Calculated properties

crystal; space group; case; theory; remark; result
3C-SiC; F-43m; Be on C's site, in the growth that favours it most, with chemical potentials relative to the elements of -0.13 eV for Be and -0.59 eV for C; r2SCAN with HSE06 band edges; "an unsure finite-size correction; not checked against measurements"; "formation energy E_f of the defect with charge +4 for a Fermi level at the top of the valence band 1.21 eV; formation energy E_f of the defect with charge +3 for a Fermi level at the top of the valence band 2.00 eV"
ferroelectric LiTaO3; R3c; In on Ta's site, in the growth that favours it most, with chemical potentials relative to the elements of -2.98 eV for In and -8.51 eV for Ta; r2SCAN with HSE06 band edges + a polaron self-interaction correction; not checked against measurements; formation energy E_f of the defect with charge -1 for a Fermi level at the top of the valence band 4.95 eV
In3AlAs4; P-43m; Hf on In's site, an ordered alloy, in the growth that favours it most, with chemical potentials relative to the elements of -1.63 eV for Hf and 0 eV for In; r2SCAN+rVV10 with HSE06 band edges; not checked against measurements; "formation energy E_f of the defect with charge +1 for a Fermi level at the top of the valence band 0.87 eV; defect formation enthalpy with the Fermi energy at midgap 1.39 eV"
cubic TiSrO3; -; W in an interstitial position, best-case growth conditions for incorporation, μ_W = 0 eV with the elemental standard state as zero; r2SCAN with HSE06 band edges; "a lower state may be missing; an unsure finite-size correction; not checked against measurements"; "formation energy E_f of the defect with charge +6 for a Fermi level at the top of the valence band -9.06 eV; defect formation enthalpy with the Fermi energy at midgap 0.94 eV"
GaInZnO4; R3m; As in an interstitial position, best-case growth conditions for incorporation, μ_As = 0 eV with the elemental standard state as zero; r2SCAN with HSE06 band edges; "a lower state may be missing; the guest may have taken a host atom's site; an unsure finite-size correction; not checked against measurements"; formation energy E_f of the defect with charge +5 for a Fermi level at the top of the valence band -5.70 eV
HfSiO4; I41/amd; Al in an interstitial position, best-case growth conditions for incorporation, μ_Al = -1.29 eV with the elemental standard state as zero; r2SCAN with HSE06 band edges; "a lower state may be missing; not checked against measurements"; "formation energy E_f of the defect with charge +2 for a Fermi level at the top of the valence band -2.67 eV; formation energy E_f of the defect with charge +1 for a Fermi level at the top of the valence band 1.22 eV; formation energy E_f of the defect with charge 0 for a Fermi level at the top of the valence band 7.64 eV; formation energy E_f of the defect with charge -2 for a Fermi level at the top of the valence band 19.37 eV"
WO3; P21/c; substitutional H impurity at the O site, at the 4e position coordinated by 2 W atoms, mean bond length 1.91 Å, optimal growth conditions for incorporation, with H and O chemical potentials of -0.71 and -2.3 eV referenced to the pure elements; r2SCAN with HSE06 band edges; "a lower state may be missing; not checked against measurements"; "formation energy E_f of the defect with charge +1 for a Fermi level at the top of the valence band -0.83 eV; defect formation enthalpy with the Fermi energy at midgap 0.72 eV"
zircon (ZrSiO4); -; substitutional In impurity at the Zr site, dopant-favourable growth limit, (Δμ_In, Δμ_Zr) = (-2.98, -9.17) eV with respect to the elements; r2SCAN with HSE06 band edges; not checked against measurements; "formation energy E_f of the defect with charge +1 for a Fermi level at the top of the valence band 2.61 eV; formation energy E_f of the defect with charge -1 for a Fermi level at the top of the valence band 3.40 eV; defect formation enthalpy with the Fermi energy at midgap 0.18 eV"
α-Al2O3; R-3c; Mo on Al's site, in the growth that favours it most, with chemical potentials relative to the elements of 0 eV for Mo and -3.51 eV for Al; r2SCAN with HSE06 band edges; "an unsure finite-size correction; not checked against measurements"; "formation energy E_f of the defect with charge +3 for a Fermi level at the top of the valence band -5.87 eV; formation energy E_f of the defect with charge -4 for a Fermi level at the top of the valence band 33.06 eV; formation energy E_f of the defect with charge -5 for a Fermi level at the top of the valence band 41.77 eV"
B4C; Cm; P on C's site, on the 2a site with 6 B neighbours at a mean 1.74 Å, in the growth that favours it most, with chemical potentials relative to the elements of -1.33 eV for P and 0 eV for C; r2SCAN with HSE06 band edges; "an unsure finite-size correction; not checked against measurements"; formation energy E_f of the defect with charge -3 for a Fermi level at the top of the valence band 14.75 eV
rutile SnO2; P42/mnm; interstitial K, in the growth that favours it most, with chemical potentials relative to the elements of -1.5 eV for K; r2SCAN with HSE06 band edges; "a lower state may be missing; not checked against measurements"; "formation energy E_f of the defect with charge +1 for a Fermi level at the top of the valence band 3.00 eV; defect formation enthalpy with the Fermi energy at midgap 4.42 eV"
C; Fd-3m; O on C's site, with the pure elements as reservoirs; HSE; not checked against measurements; formation energy E_f of the defect with charge -2 for a Fermi level at the top of the valence band 14.59 eV
2H-WSe2; P63/mmc; F in an interstitial position, best-case growth conditions for incorporation, μ_F = -3.09 eV with the elemental standard state as zero; r2SCAN+rVV10 with HSE06 band edges; "a lower state may be missing; not checked against measurements"; "formation energy E_f of the defect with charge +1 for a Fermi level at the top of the valence band 2.83 eV; formation energy E_f of the defect with charge -1 for a Fermi level at the top of the valence band 2.42 eV; defect formation enthalpy with the Fermi energy at midgap 1.66 eV"
ordered In0.125Al0.875N; Cm; Li in an interstitial position, ordered alloy, μ(Li) = -0.84 eV vs. the pure element; r2SCAN with HSE06 band edges; "a lower state may be missing; not checked against measurements"; "formation energy E_f of the defect with charge +1 for a Fermi level at the top of the valence band -0.94 eV; defect formation enthalpy with the Fermi energy at midgap 1.32 eV"
zinc-blende GaAs; F-43m; Pd on Ga's site, in the growth that favours it most, with chemical potentials relative to the elements of -0.62 eV for Pd and -0.7 eV for Ga; r2SCAN with HSE06 band edges; "the defect may not keep this charge in a larger cell; not checked against measurements"; formation energy E_f of the defect with charge -3 for a Fermi level at the top of the valence band 5.43 eV
TiZrPb2O6; R3m; substitutional Hf impurity at the Ti site, dopant-favourable growth limit, (Δμ_Hf, Δμ_Ti) = (-9.21, -8.05) eV with respect to the elements; r2SCAN with HSE06 band edges; not checked against measurements; "formation energy E_f of the defect with charge +2 for a Fermi level at the top of the valence band 0.51 eV; formation energy E_f of the defect with charge +1 for a Fermi level at the top of the valence band -0.15 eV; formation energy E_f of the defect with charge 0 for a Fermi level at the top of the valence band 0.06 eV; defect formation enthalpy with the Fermi energy at midgap 0.06 eV"
monoclinic HfO2; P21/c; substitutional Ca impurity at the Hf site, dopant-favourable growth limit, (Δμ_Ca, Δμ_Hf) = (-5.74, -9.21) eV with respect to the elements; r2SCAN with HSE06 band edges + a polaron self-interaction correction; not checked against measurements; formation energy E_f of the defect with charge -1 for a Fermi level at the top of the valence band 4.49 eV
zinc blende CdS; -; Zn in an interstitial position, best-case growth conditions for incorporation, μ_Zn = -0.35 eV with the elemental standard state as zero; r2SCAN with HSE06 band edges + a hydrogenic model with r2SCAN's band mass; "a lower state may be missing; not checked against measurements"; "formation energy E_f of the defect with charge +1 for a Fermi level at the top of the valence band 0.24 eV; formation energy E_f of the defect with charge 0 for a Fermi level at the top of the valence band 2.33 eV"
cubic GaSb; -; substitutional Er impurity at the Ga site, dopant-favourable growth limit, (Δμ_Er, Δμ_Ga) = (-2.23, 0) eV with respect to the elements; r2SCAN+rVV10 with HSE06 band edges; "an unsure finite-size correction; the guest's 4f shell is frozen; not checked against measurements"; "formation energy E_f of the defect with charge +2 for a Fermi level at the top of the valence band 2.90 eV; formation energy E_f of the defect with charge 0 for a Fermi level at the top of the valence band 2.21 eV; formation energy E_f of the defect with charge -1 for a Fermi level at the top of the valence band 3.34 eV; formation energy E_f of the defect with charge -2 for a Fermi level at the top of the valence band 4.73 eV; defect formation enthalpy with the Fermi energy at midgap 2.21 eV"
ZrO2; P42/nmc; Ru on Zr's site, with the pure elements as reservoirs; HSE; "a hybrid suits this metal reservoir poorly; not checked against measurements"; formation energy E_f of the defect with charge -4 for a Fermi level at the top of the valence band 24.75 eV
rhombohedral AlF3; -; substitutional W impurity at the Al site, dopant-favourable growth limit, (Δμ_W, Δμ_Al) = (0, -5.36) eV with respect to the elements; r2SCAN with HSE06 band edges; "an unsure finite-size correction; not checked against measurements"; "formation energy E_f of the defect with charge +3 for a Fermi level at the top of the valence band -8.60 eV; formation energy E_f of the defect with charge +2 for a Fermi level at the top of the valence band -7.03 eV; formation energy E_f of the defect with charge -2 for a Fermi level at the top of the valence band 21.47 eV; formation energy E_f of the defect with charge -3 for a Fermi level at the top of the valence band 32.82 eV"
hexagonal InN; -; substitutional Si impurity at the In site, at chemical potentials of -2.71 eV (Si) and 0 eV (In) with respect to the elemental reference phases; r2SCAN with HSE06 band edges + a hydrogenic model with r2SCAN's band mass; "an unsure finite-size correction; not checked against measurements"; formation energy E_f of the defect with charge 0 for a Fermi level at the top of the valence band -0.36 eV
α-Ga2O3; -; substitutional C impurity at the Ga site, dopant-favourable growth limit, (Δμ_C, Δμ_Ga) = (0, -2.11) eV with respect to the elements; r2SCAN with HSE06 band edges + a hydrogenic model with r2SCAN's band mass; not checked against measurements; formation energy E_f of the defect with charge 0 for a Fermi level at the top of the valence band 3.91 eV
rutile MgF2; P42/mnm; substitutional W impurity at the Mg site, dopant-favourable growth limit, (Δμ_W, Δμ_Mg) = (0, -4.76) eV with respect to the elements; r2SCAN with HSE06 band edges; "an unsure finite-size correction; not checked against measurements"; "formation energy E_f of the defect with charge +4 for a Fermi level at the top of the valence band -8.63 eV; formation energy E_f of the defect with charge +3 for a Fermi level at the top of the valence band -8.30 eV; formation energy E_f of the defect with charge +2 for a Fermi level at the top of the valence band -6.76 eV"